Computed values

## clean (100) surface of copper, surface Cu atom (bonded to 8 Cu, and to Cl and Mo of the adsorbate; level with the adsorbate-free surface's top heavy atom) beside intact adsorbed MoO2Cl2, areal coverage of 0.99 per square nanometer
RPBE ΔSCF on r2SCAN+rVV10 geometries results
remark: its lab check passed, but had no case like this; at best metastable, as a reacted form is lower
core-level Cu 2p3/2 binding energy (from the Fermi level, calibrated to one measured line): 932.75 eV
core-level Cu 2p3/2 binding-energy shift (relative to the substrate's own line): -0.06 eV